Computed values

monoclinic ZrO<sub>2</sub>, substitutional Sc impurity at the Zr site neighboring a substitutional Sc impurity at the Zr site, charge -1, spin 1/2, about C1 symmetry, nucleus: Zr with 7 O at 2.05 to 2.24 Å, 2.24 Å from the atom with the most spin; DFT-HSE06 (remark: this charge is never the stable one); quadrupole coupling eQVzz/h of ⁹¹Zr -32.7 MHz; field-gradient asymmetry η 0.42; net spin on the atom (in its Voronoi cell) -0.013 electrons; net s spin on the atom (in its PAW sphere) -0.002 electrons; net p spin on the atom (in its PAW sphere) -0.001 electrons; net d spin on the atom (in its PAW sphere) -0.010 electrons